Q: What does LAK on r²SCAN geometries give for an In atom (neighbours O at 2.03, 2.09, 2.17, 2.18 and 2.21 Å; nearest metal In at 3.12 Å; 2.29 Å from the defect) at an O vacancy (charge +1; the missing O was bonded to 3 In; nearest metals In at 2.1 Å, In at 2.3 Å, In at 2.4 Å, Ga at 3.6 Å and Zn at 3.7 Å) in InGaZnO4 in a low-density amorphous state at 5.53 g/cm³ (remark: a learned potential made the glass; this form is never the stable one in HSE06)?
A: The s-channel spin population in the atom's projector augmented-wave sphere is 0.004 electrons, the spin-up minus spin-down p occupancy of the atom's PAW sphere is -0.001 electrons and the on-site d spin population (PAW sphere) is 0.001 electrons.